Calculated properties

| Formula | Space group | Case | Functional | Remark | Change in the rigid work of separation per Mn atom (from the pure crystal's) [eV] | Peak traction (in rigid separation, estimated at r2SCAN's peak opening) [GPa] | Relative change in the peak traction (from the pure crystal's, estimated at r2SCAN's peak opening) [%] |
|---|---|---|---|---|---|---|---|
| MoSi2 | I4/mmm, tetragonal | decohesion at a (001) layer of manganese atoms substituting for molybdenum, C11b structure, 2.44 Mn per nm² or 1 per 4 primitive cells of the plane, charge-neutral cell, cleaved between atomic planes 1.33 Å apart, Si-terminated on both sides | RPBE on rescaled r2SCAN geometries | not checked against measurements; may be of another magnetic state | -0.40 | 31.2 | -3.0 |